Task: estimate the r²SCAN+rVV10 result for AlCl3 adsorbed on bare α-quartz SiO2(0001) with siloxane-bridge termination (adsorbed without dissociation, 0.70/nm²) (remark: not checked against measurements).
Answer: adsorption energy using one-half the total energy of free Al2Cl6 as the zero -0.03 eV

Task: estimate the PBE0-D3(BJ) result for the gas-phase reaction HfCl3(dmp) → HfCl3 + dmp (dmp: 3-dimethylaminopropyl) (remark: not checked against measurements).
Answer: BDE_298 381.4 kJ mol⁻¹ and entropy change of the reaction at 298 K and 1 bar 218 J/(mol K)

Task: estimate the HISS result for Ga substituting for Hf in ZrHfO4 (Pc, no. 7) (total magnetic moment 1 μB for q = 0 and 0 μB for q = -1) (remark: the same atoms are lower as another defect; this method missed its lab check).
Answer: trap level E_t − E_v (0/-1) 1.43 eV and trap depth E_c − E_t (0/-1) 5.06 eV

Task: estimate the BEEF-vdW on rev-vdW-DF2 geometries result for an ordered monolayer of the carboxylic acid C11H5F17O2 (R-COOH → RCOO* + H*, R = 1H,1H,2H,2H-perfluorodecyl, H* on a surface anion) on (-111) face of bare monoclinic HfO2 (2.29 molecules/nm², 1 per cell) (remark: not checked against measurements).
Answer: grafting energy per molecule from the vapour onto the ungrafted surface (favourable when negative) -2.85 eV

Q: What does r²SCAN-D4//ωB97X-D3(BJ) give for MoO2I2 + Zn(C2H5)2 → MoO2(C2H5)I + Zn(C2H5)I (gas-phase ligand exchange) (remark: not checked against measurements)?
A: The activation enthalpy ΔH‡ at 298 K for the singlet pathway from isolated reactants is -1.0 kJ mol⁻¹.

Task: estimate the RPBE//r²SCAN+rVV10 result for the reaction C4H9S* + NH3 → BuSH + NH2* at a full inhibitor layer of butanethiol (bound by BuSH → C4H9S* + ½ H2; 5.7 per nm²) on bare ruthenium(0001) (in-plane cell area 1.57 nm²) (remark: r2SCAN+rVV10 missed its lab check on layers' densities and losses; a higher saddle may lie on the way).
Answer: energy of the transition state with respect to the separated reactants 2.36 eV

Task: estimate the scalar-relativistic PBE0 result for an isolated pair of neutral O and Hg atoms (lowest electronic state found, relative to the separate atoms) (remark: not checked against measurements).
Answer: V(r = 1.8 Å) 0.116 eV and V(r = 2 Å) -0.303 eV

Task: estimate the r²SCAN+rVV10 result for AlMe2Cl adsorbed on AlN(10-10), with one F on each top Al and one H on each top N (adsorbed without dissociation, 1.08/nm²).
Answer: net Bader charge of the adsorbate 0.08 e and ΔE_vac on adsorption 0.18 eV

Q: What does r²SCAN with semicore states give for a Ga atom (bonded to 5 O at 1.89 to 2.01 Å) in underdense amorphous InGaZnO4 of density 5.53 g/cm³ (quenched structure 6, no defects) (remark: such values missed their lab check; a learned potential made the glass)?
A: The C_Q (e²qQ/h) of ⁷¹Ga is -8.4 MHz.

Q: What does scalar-relativistic PBE0 give for the isolated neutral Li–Tl diatomic system (lowest-energy state found, zero impact parameter, as a function of c.m. collision energy) (remark: not checked against measurements; lacks spin-orbit coupling, which matters here)?
A: The turning-point distance for a collision energy of 1 eV is 1.928 Å, the turning-point distance for a collision energy of 3 eV is 1.680 Å, the turning-point distance for a collision energy of 10 eV is 1.360 Å, the turning-point distance for a collision energy of 30 eV is 1.073 Å and the turning-point distance for a collision energy of 100 eV is 0.790 Å.

Q: What does rev-vdW-DF2 on r²SCAN+rVV10 geometries give for single W atom on free-standing graphene with a six-atom vacancy (one ring removed) whose 6 edge atoms are each terminated by one F (remark: the same calculation in r2SCAN+rVV10 missed its lab check; a lower state that displaces an atom of the sheet isn't counted)?
A: The binding energy at the most stable site, relative to the free atom (positive = bound) is 2.33 eV and the ΔE_min (ref. adatom on pristine sheet) is -1.66 eV.

Q: What does r2SCAN give for interstitial N next to interstitial O in diamond cubic Si (Fd-3m) (charge -1, Cs symmetry, local vibrational mode: the 2nd highest of 5)?
A: The harmonic wavenumber ν̃ is 962 cm⁻¹, the ω_harm (64-site cell, 1 k-point) is 971 cm⁻¹, the ω_harm (¹⁶O→¹⁸O at defect O) is 957 cm⁻¹ and the harmonic vibrational frequency with the defect's ¹⁴N replaced by ¹⁵N is 937 cm⁻¹.

Q: What does CCSD(T)//ωB97X-D3(BJ) give for the gas-phase ligand exchange SiHCl3 + SiH3N(CH3)2 → SiHCl2N(CH3)2 + SiH3Cl (remark: not checked against measurements)?
A: The Δ_rH(298 K) is -26.3 kJ mol⁻¹.

Q: What does r²SCAN on r²SCAN+rVV10 geometries give for an O atom (bonded to C, and to Si of the surface) of intact adsorbed acetone on CoSi2(111) without adsorbates, its outer trilayer consisting of one Co plane between two Si planes (at a coverage of 0.91/nm²) (remark: a bond of the surface opens)?
A: The ground-state partial charge on O from Bader analysis is -1.32 e, the Bader charge on O in the core-hole state, including the charge of the hole is -0.81 e and the core-hole-induced increase in the adsorbate's Bader electron count (overestimates CT) is 0.43.

Task: estimate the r2SCAN result for an In atom (with a share of the trapped electrons; neighbours O at 2.16, 2.23 and 2.25 Å; nearest metal Zn at 2.83 Å; 2.78 Å from the defect) at interstitial H (charge -1; as a hydroxyl; nearest metals Zn at 2.4 Å, Ga at 2.5 Å, Zn at 2.6 Å, In at 2.8 Å and In at 3.0 Å) in amorphous In-Ga-Zn oxide (In:Ga:Zn = 5:1:6) (remark: a learned potential made the glass; it may ionize in a larger cell; metals trap two of the electrons, and in HSE06 such forms are almost never as stable as charge +1).
Answer: additional s electron count in the atom's sphere compared with its defect-free value 0.22

Q: What does LDA give for monoclinic (P21/c) Hf0.5Zr0.5O2 with Gd on 12.5% of the cation sites and Ta on 12.5% of the cation sites (stress-free, one quasi-random Hf12Zr12Gd4Ta4O64 cell) (remark: not checked against measurements)?
A: The relative energy with respect to the ferroelectric Pca2_1 phase is -23.1 meV per formula unit.